Formula; Symmetry; System; Theory; Remark; Average electron effective mass [m0]
ordered TlMg0.5Zn0.5H3; #225; +1.6% (110) biaxial strain; LDA; -; 0.25
LuYAl2O6; #155; -; SCAN; -; 1.13
In3Ga2AlAs6; #8; -; r2SCAN; -; 0.04
monoclinic HfO2; P21/c; -; PBEsol; -; 1.28
Al6MoO12; #148; sheared by +2.25% between the [11-20] and [1-100] axes; SCAN; doubtful; 6.68
Ba2OFCl; Cmme; -; MS2; -; 0.53
ordered Ca0.5Sr0.5TiO3; #25; -; PBE; -; 0.67
ZnGeN2; #14; under uniaxial strain of -1% in the [100] direction; PBE; -; 0.17